- La4RhO7 (space group C2/m, No. 12): PBEsol+U band center of the strongest IR absorption 270 cm-1, intensity of the strongest IR band 2243 km/mol, sum of IR intensities 11978 km/mol, highest polar longitudinal optical phonon frequency 654 cm-1
- Na2GeS3 (space group P21/c, No. 14): r²SCAN band center of the strongest IR absorption 393 cm-1, intensity of the strongest IR band 227 km/mol, sum of IR intensities 1462 km/mol, highest polar longitudinal optical phonon frequency 453 cm-1
- SrCa2SnSe4 (space group P2/m, No. 10): r²SCAN+rVV10 and r²SCAN band center of the strongest IR absorption 171 cm-1, intensity of the strongest IR band 429 km/mol, sum of IR intensities 2631 km/mol, highest polar longitudinal optical phonon frequency 251 cm-1
- C2H4Ba2F2O6S2 (space group P21/c, No. 14): r²SCAN+rVV10 and r²SCAN band center of the strongest IR absorption 1209 cm-1, intensity of the strongest IR band 1446 km/mol, sum of IR intensities 5716 km/mol, highest polar longitudinal optical phonon frequency 3140 cm-1